Calculated properties

Compound; Symmetry; System; Functional; Remark; Result
silicon cluster Si(SiH₃)(OH)₂-H: Si-H cleavage by aqueous HF with H₃O⁺; -; 1 M pre-complexed etchant, +3 explicit H2O, associative route, alternative to the lowest route found; ωB97M-V/C-PCM//B3LYP-D4; this method missed its lab check; Gibbs energy barrier at 25 °C (largest rise from the reactants or any minimum reached first) 78.3 kJ/mol
Ta diffusion along the coincidence interface of Ru(0001) with Si-terminated 3C-SiC(111); -; 4:3 surface unit cells, twist angle 30°, in-plane strain in SiC of 1.4% and 1.4%; RPBE; "the same calculation in r2SCAN missed its lab check; an idealized interface"; "migration barrier of the pair of substitutional Ta and a vacancy on Ru sites (along [2-1-10]) 2.52 eV; migration barrier of the pair of substitutional Ta and a vacancy on Ru sites (along [01-10]) 2.52 eV"
vacant O site with S introduced at the defect near the boundary between Si₄O₅N₂ and (001)-oriented Si; -; in the amorphous Si₄O₅N₂, 0.3 Å away from interface 1; HISS; "one site in one model; not checked against measurements"; "passivation reaction energy (negative if exothermic) exchanging atoms with orthorhombic S8 (Fermi level at mid-gap of Si) -1.26 eV; passivation reaction energy (negative if exothermic) from H2S, releasing H2 (Fermi level at mid-gap of Si) -0.76 eV"
wurtzite ZnO; P63mc; Ir on Zn's site, net spin 2 μB at charge +1 and 3 μB at charge 0; DD-r²SCAN + one-dimensional multiphonon theory with HSE06 coupling; "a lower electronic state was found; one vibration describes it poorly; from an extrapolated curve; other routes probably dominate; such values missed their lab check badly, and real capture can be far faster"; "direct multiphonon capture cross-section at 300 K (electron capture at charge +1) 2.8e-21 cm²; direct multiphonon capture cross-section at 300 K (hole capture at charge 0) 4.5e-24 cm²"
Rh(CH₃C(O)CHC(CH₂)O)(CO)₂* → Rh(CO)₂* + CH₃C(O)CHC(CH₂)O* on Rh(111); -; -; harmonic transition-state theory on RPBE//rev-vdW-DF2; "a ligand is bound by another atom than usual; DFT didn't follow the whole path"; log10 of the backward rate constant in s⁻¹ (300 °C, per site at unit coverages) 9.9
alpha-Al2O3; R-3c; Os on Al's site, charge +2, spin 3/2, about C3 symmetry, nucleus: Al with 6 O at 1.80 to 2.07 Å, 2.9 Å from the atom with the most spin, mean of 3 alike; DFT-HSE06; -; "quadrupole coupling eQVzz/h of ²⁷Al -3.63 MHz; field-gradient asymmetry η 0.16; net spin on the atom (in its Voronoi cell) 0.004 electrons; net s spin on the atom (in its PAW sphere) 0.002 electrons; net p spin on the atom (in its PAW sphere) 0.001 electrons"
mixed H/Br-terminated Ge(111), made from the one-H-per-top-Ge-atom surface by replacing 4.8 H per nm² with Br; -; reaction H(surface) + HBr(g) → Br(surface) + H2(g), in-plane supercell area: 1.25 nm2; RPBE//r²SCAN+rVV10; r2SCAN+rVV10 missed its lab check on metals; "mean reaction energy (from zero up to this coverage) -0.59 eV; mean reaction energy (from 2.4 per nm² up to this coverage) -0.48 eV"
amorphous gallium zinc oxide with an atomic Ga:Zn ratio of 1:5; -; "Ga atom (bonded to 5 O; to 4 O without the defect; 3.83 Å from the defect) at an O vacancy with one H 2.5 Å away (charge -1; as H on metal; the missing O was bonded to 1 Ga and 3 Zn; the metals nearest to the vacant site are Ga at 1.6 Å, Zn at 1.6 Å, Zn at 1.7 Å, Zn at 2.5 Å and Ga at 3.2 Å)"; DFT-r2SCAN; "such values missed their lab check; a learned potential made the glass; metals trap two of the electrons, and in HSE06 such forms are almost never as stable as charge +1; the sign means little, as η is near 1"; "quadrupole coupling C_Q of ⁷¹Ga -6.5 MHz; field-gradient asymmetry η 0.97"
gaseous SF3Cl; -; name: chlorotrifluorosulfur; G0W0@ωB97X-D3(BJ)//ωB97X-D3(BJ); -; "binding energy of occupied level 7 (counted from the highest, with levels of like energy grouped) 16.3 eV; binding energy of occupied level 8 (counted from the highest, with levels of like energy grouped) 17.6 eV; binding energy of occupied level 9 (counted from the highest, with levels of like energy grouped) 19.0 eV; binding energy of occupied level 10 (counted from the highest, with levels of like energy grouped) 19.8 eV; binding energy of occupied level 11 (counted from the highest, with levels of like energy grouped) 19.9 eV"
reaction NH* → H* + N* on Al/Co-terminated CoAl(110) precovered with 6.6 Al(CH3) per nm²; -; periodic surface cell of 0.91 square nanometres; r²SCAN+rVV10//rev-vdW-DF2; "the same calculation in rev-vdW-DF2 missed its lab check on clean surfaces' barriers; the barrier may be too high, as the path starts above the reactants' lowest state; the layer rearranges into a higher form than its reference, and a lower one may exist; the slab's lower magnetic state isn't used"; "reverse activation barrier from the separately adsorbed products 1.55 eV; energy of the transition state less that on the clean surface, both relative to the gas 0.98 eV"
NH₃-promoted hydrolytic cleavage of the Si–N bond of Si(OSiH₃)₂(NH₂)-NHSiH₃ (a cluster representing silicon oxynitride) in water; -; microsolvated by 3 extra waters, 1 mol/L etchant, associative route; LC-ωPBE-D3(BJ)/SMD//B3LYP-D4; this method missed its lab check; "Gibbs energy of the fourth transition state relative to the separated reactants (H transfer, 25 °C) 38.1 kJ/mol; Gibbs energy of the fourth intermediate relative to the separated reactants (adduct, 25 °C) 20.3 kJ/mol; Gibbs energy of the fifth transition state relative to the separated reactants (Si-N breaks, 25 °C) 26.0 kJ/mol; Gibbs energy of the product complex relative to the separated reactants (25 °C) -16.9 kJ/mol"
GaF₂ + SiCl₃F abstraction channel of the gas-phase GaF₃ + SiCl₃ reaction; -; -; CCSD(T)//ωB97X-D3(BJ); "the same calculation in ωB97M-V missed its lab check on activation energies; its basis overbinds saddles with such heavy atoms, so the barrier is probably too low"; activation enthalpy at 298 K (from separated reactants, doublet path) -17.6 kJ/mol
ordered Hf₀.₅Zr₀.₅O₂; Pc, monoclinic; Rh replacing Hf (Rh_Hf), polar orthorhombic phase, Hf and Zr in alternate (001) planes, charge +1, spin 1, about C1 symmetry, nucleus: O with 1 Rh at 2.04 Å, 2 Zr at 2.14 to 2.27 Å and 1 Hf at 2.40 Å, 2.04 Å from the atom with the most spin; PBEsol on HSE06 geometries; -; "isotropic ¹⁷O hyperfine coupling a -6.32 MHz; axial ¹⁷O hyperfine coupling b (A∥ = a + 2b) -6.68 MHz; quadrupole coupling eQVzz/h of ¹⁷O -4.67 MHz; net spin on the atom (in its Voronoi cell) 0.082 electrons"
cubic gallium monophosphide (GaP); F4̄3m, cubic; Ga knock-on, E_recoil = 11.9 eV, single run, T = 0 K, N = 144 atoms, CN = 4 (P), PKA direction [0.34 0.92 -1], 49° off the PKA→P bond vector, impact parameter b = 1.0 Å to Ga 3.7 Å ahead; r²SCAN molecular dynamics; -; "distance of the struck atom from its site (at 59.97 fs) 2.57 Å; distance of the struck atom from its site (at 89.34 fs) 3.11 Å; distance of the struck atom from its site (at 131.08 fs) 3.53 Å; distance of the struck atom from its site (at 193.69 fs) 3.77 Å; distance of the struck atom from its site (at 292.82 fs) 3.81 Å; distance of the struck atom from its site (at 433.7 fs) 4.58 Å"
zinc blende Al0.67Sc0.33N with Ca on 8.33% of the cation sites and Si on 8.33% of the cation sites; -; stress-free, one quasi-random Al24Sc16Si4Ca4N48 cell; r²SCAN+rVV10; -; "effective coordination number of Al 3.9; mean bond length of Al 1.914 Å; effective coordination number of Sc 3.9; mean bond length of Sc 2.073 Å; effective coordination number of Ca 4.0; mean bond length of Ca 2.274 Å"
an O vacancy near the interface of amorphous Y2O3 on amorphous SiO2; -; 2.7 Å into the amorphous Y2O3 from interface 1, at a site bonded to 4 Y; TASK; "one site in one model; a nearby site is lower; a lower state of another sort isn't counted; the same calculation in HSE06 missed its lab check"; effective correlation energy U (charge 0) 0.61 eV
protonolysis reaction Hf(CH₃O)(NH₂)₃(g) + NH₃(g) → Hf(NH₂)₄(g) + CH₃OH(g); -; -; ωB97M-V//ωB97X-D3(BJ); "this method missed its lab check on activation energies; the saddle lies below the separated products"; activation enthalpy at 298 K (from separated reactants, singlet path) 33.7 kJ/mol
α-quartz SiO2; P3221; C on Si's site next to interstitial H, net spin 1 μB at charge 0 and 0 μB at charge -1, in a metastable form at charge -1; DD-r²SCAN; "it has rearranged away from the named sites; one charge is never the lowest (negative U); such values missed their lab check"; "relaxation energy (charge 0, from the geometry of charge -1) 2.15 eV; Huang Rhys factor (charge 0, from the geometry of charge -1) 36; effective phonon energy (charge 0, along the 0/-1 configuration coordinate) 55 meV; relaxation energy (charge -1, from the geometry of charge 0) 2.18 eV; Huang Rhys factor (charge -1, from the geometry of charge 0) 33; effective phonon energy (charge -1, along the 0/-1 configuration coordinate) 61 meV"
gaseous Rh(acac); -; name: (acetylacetonato)rhodium; binary-encounter-Bethe (BEB) theory on G0W0 levels//ωB97X-D3(BJ); "not checked against measurements; a ground state's spin is unsure; spin-contaminated"; "electron-impact ionization rate coefficient (Maxwellian electrons, kT = 2 eV) 1.6e-15 m³/s; electron-impact ionization rate coefficient (Maxwellian electrons, kT = 3 eV) 9.1e-15 m³/s; electron-impact ionization rate coefficient (Maxwellian electrons, kT = 5 eV) 4.4e-14 m³/s; electron-impact ionization rate coefficient (Maxwellian electrons, kT = 10 eV) 1.9e-13 m³/s"
(110) MgF₂ surface; -; reaction Mg(OCH3)* + F* + Si(CH3)3(OCH3)(g) → Mg(OCH3)2* + SiF(CH3)3(g) at a top Mg atom (originally bonded to 5 F), in-plane supercell area: 1.58 nm2; RPBE//r²SCAN+rVV10; "not checked against measurements; a state may be metastable"; reaction energy of the ligand's uptake 0.43 eV
Si2CN4; Aea2; interstitial P; DFT-r2SCAN; "the spin is unsure; a lower state may be missing"; "unpaired electrons (charge +3) 0.0; unpaired electrons (charge +2) 1; unpaired electrons (charge +1) 0.0; unpaired electrons (charge 0) 1; unpaired electrons (charge -1) 0.0; unpaired electrons (charge -2) 1"
Ga DB backed by three N atoms near the interface of SiO₂ with the polar faces of Al₀.₂₅Ga₀.₇₅N; -; 0.6 Å into the Al0.25Ga0.75N from interface 1, the metal face, (0001), of Al0.25Ga0.75N against SiO2, total charge 0, reaction: Ga-F + H2O → Ga-OH + HF; DFT-HSE06; "one path at one site in one model; not checked against measurements"; reaction energy (final less initial state) 1.14 eV
amorphous In2O3; -; "O atom (bonded to 4 In; 2.50 Å from the defect) at interstitial H (charge -1; as H on metal; nearest metals In at 1.8 Å, In at 2.0 Å, In at 3.1 Å, In at 3.2 Å and In at 3.2 Å)"; DFT-r2SCAN; "not checked against measurements; a learned potential made the glass; usually not the lowest form at this charge; without the cell's charged background, about 0.2 eV higher per unit of positive charge; with the core hole its sign may differ"; "initial-state O 1s binding-energy shift (relative to its element's mean in the defect-free film) 0.24 eV; initial-state O 1s binding-energy shift (relative to the same atom without the defect) -0.18 eV"
tetragonal iridium(IV) oxide (IrO₂); P4₂/mnm, tetragonal; rutile-type structure, shear on (110) along [001], other stresses relaxed; DFT-r2SCAN; past the first instability in r2SCAN; "shortest Ir-O distance (among the unstrained crystal's neighbours, at the highest stress) 1.89 Å; longest Ir-O distance (among the unstrained crystal's neighbours, at the highest stress) 2.19 Å"
amorphous HfO2 with 6.7 F per nm²; -; intact adsorbed BF3, coverage 0.84 per nm²; r²SCAN on r²SCAN+rVV10 geometries; "one small patch, and a learned potential made the glass; the surface is metastable, as it has a lower form"; shift of the vacuum level by the adsorbate (relative to the adsorbate-free surface) 0.42 eV
zircon (ZrSiO₄); -; B replacing Si (B_Si); DFT-HSE06; "a charge may not be stable; the carriers may be the host's own; a further charge may be stable; not checked against measurements"; highest stable charge 2 e
aluminium nitride (AlN); -; S–C complex (S_N–C_N), charge +1, spin 1/2, about Cs symmetry, nucleus: Al with 3 N at 1.85 to 1.86 Å and 1 S at 2.21 Å, 3.15 Å from the atom with the most spin; r²SCAN on HSE06 geometries; -; "quadrupole coupling eQVzz/h of ²⁷Al 11.9 MHz; net spin on the atom (in its Voronoi cell) 0.001 electrons"
interfacial In dangling bond backed by two As and one O, with H added, in Al₂O₃ on In-terminated InAs(001); -; 0.5 Å into InAs from its cation-terminated (001) underside, which forms interface 2 with Al₂O₃; DFT-HSE06; "one site in one model; a nearby site is lower; a lower state of another sort isn't counted; a lower structure may be missing; not checked against measurements"; passivation reaction energy (negative if exothermic) exchanging atoms with H2 molecules (Fermi level at mid-gap of InAs) 0.75 eV
zinc-blende GaAs; F-43m; Si on As's site next to Si on As's site, charge -1, spin 1/2, about C2v symmetry, nucleus: As with 4 Ga at 2.45 to 2.46 Å, 4.01 Å from the atom with the most spin, mean of 2 alike; PBEsol on HSE06 geometries; "probably depends on the cell's size; rough, as it's sensitive to the k-mesh; the isotropic part lacks core polarization; in a test radical the isotropic part was over 25% off the all-electron value"; "isotropic ⁷⁵As hyperfine coupling a -3.99 MHz; axial ⁷⁵As hyperfine coupling b (A∥ = a + 2b) 5.95 MHz"
encounter complex of SiH₂Cl₂ and GeH₂ preceding the gas-phase insertion that yields GeH₃SiHCl₂; -; total electron spin 0; PBE0-D3(BJ)//ωB97X-D3(BJ); not checked against measurements; enthalpy at 298 K relative to the separated reactants -42.0 kJ/mol
amorphous In-Ga oxide (In:Ga = 1:1); -; "O atom (bonded to 1 In and 2 Ga; to 2 In and 2 Ga without the defect; 2.54 Å from the defect) at an O vacancy holding two H (charge 0; as two H on metals; the missing O was bonded to 3 In and 1 Ga; nearest metals In at 1.9 Å, In at 2.1 Å, Ga at 2.4 Å, In at 2.5 Å and In at 3.9 Å)"; DFT-r2SCAN; "not checked against measurements; a learned potential made the glass; with the core hole its sign may differ"; "initial-state O 1s binding-energy shift (relative to its element's mean in the defect-free film) 0.53 eV; initial-state O 1s binding-energy shift (relative to the same atom without the defect) 0.22 eV"
clean, distorted cubic TaN(100) surface; -; "surface Ta atom (bonded to 5 N, and to C of the adsorbate; 0.5 Å below the adsorbate-free surface's top heavy atom) beside reacted CH3F (split into CH3 (on Ta) and F (on Ta)), at a coverage of 0.65/nm²"; RPBE ΔSCF on r²SCAN+rVV10 geometries; "its lab check passed, but had no case like this; the thin slab distorts; the surface is metastable, as it has a lower form; the slab is probably too thin, so it may be 0.4 eV off; other products may be lower"; core-level Ta 4f7/2 binding-energy shift (relative to the substrate's own line) -0.31 eV